We ran r2SCAN meta-GGA on H_i in a-Sn-Zn-O (Sn:Zn = 1:1) (155-atom supercell, sample 2) (remark: a learned potential made the glass; not checked against measurements) and found that its mean energy over all O sites, relative to the most stable form found (charge +1) is 0.87 eV and its standard deviation of the energy over all O sites (charge +1) is 0.44 eV.

When oxygen vacancy point defect in non-crystalline In$_2$O$_3$ (180-atom supercell, sample 2) is calculated with r2SCAN meta-GGA (remark: a learned potential made the glass; not checked against measurements), the mean energy over all O sites, relative to the most stable form found (charge +2, each only locally relaxed) is 1.46 eV.